[ωB97M-V//r2SCAN+rVV10] NH2/NH-terminated amorphous Si3N4 (4.3 NH2/nm², 4.3 NH/nm²), reaction [C2H3O2]* + Mo(NtBu)2(NMe2)2 → NMe2* + [C2H3O2]Mo(NtBu)2(NMe2) (Mo(NtBu)2(NMe2)2 = bis(tert-butylimido)bis(dimethylamido)molybdenum) at a full inhibitor layer of acetic acid (bound by AcOH + NH2* → C2H3O2* + NH3; 4.3 per nm²), in-plane cell area 1.16 nm² (remark: not checked against measurements; an unconfirmed saddle; its edge-sharing tetrahedra may be unusually reactive; one patch of a glass that a learned potential made; other bonds change too; the slab has a lower form): TS energy relative to separated reactants = 1.16 eV
[rev-vdW-DF2//r2SCAN+rVV10] clean ruthenium (0001) surface, reaction Hf(MeCp)2Me(OMe) → Hf(MeCp)2(OMe)* + Me* (Hf(MeCp)2Me(OMe) = methoxo(methyl)bis(methylcyclopentadienyl)hafnium) at a full inhibitor layer of butanethiol (bound by BuSH → C4H9S* + ½ H2; 5.7 per nm²), in-plane cell area 1.57 nm² (remark: not checked against measurements; a surface atom is drawn up, over an unknown barrier; from a constrained structure, not a true saddle; the inhibitors move aside, over an unknown barrier): TS energy relative to separated reactants = 6.29 eV, surface reaction barrier starting from the adsorbed state = 6.82 eV, inhibitor-induced shift in transition-state energy (inhibited minus uninhibited surface, each at its best site) = 7.49 eV
[PBE0-D3(BJ) on r2SCAN+rVV10 geometries] SiO2 glass, reaction Si-O + HCl → Si-Cl + H-O of one molecule with one Si-O bond, typical-bond average, N = 3 (remark: barely checked against measurements; a learned potential made the glass; probably about 0.2 eV too low, to judge by coupled cluster on molecules; at some sites the attacked bond doesn't fully break): barrier height ΔE‡ relative to the infinitely separated molecule and glass = 1.60 eV, ΔE‡ relative to the molecule's lowest minimum beside the bond = 1.84 eV
[ωB97M-V//r2SCAN+rVV10] amorphous Al2O3 with 7.2×10¹⁴ OH/cm², reaction O-H* + InCp → O-In* + CpH (InCp = (cyclopentadienyl)indium), in-plane cell area 1.11 nm² (remark: r2SCAN+rVV10 missed its lab check on barriers; one patch of a glass that a learned potential made; the slab has a lower form): TS energy relative to separated reactants = 0.05 eV